First-principles data

Formula & System & Theory & Spin-up minus spin-down electron count in the atom's Voronoi cell [electrons] \\
\hline
diamond cubic Si & (Ag$_{\mathrm{Si}}$ + H$_{\mathrm{i}}$) complex, charge +1, spin 1/2, about C1 symmetry, nucleus: Ag with 1 H at 1.77 Å and 4 Si at 2.40 to 2.77 Å, part of the defect, 2.52 Å from the atom with the most spin & PBEsol on HSE06 geometries & 0.108 \\